DFT-HSE06 gives triclinic LiCu5BeBF16 (P1) a calculated minimum direct band gap of 4.53 eV.
r2SCAN+rVV10 gives tetragonal Ga2Nb3 (P4/mbm) a ΔHf of -0.5 eV per atom.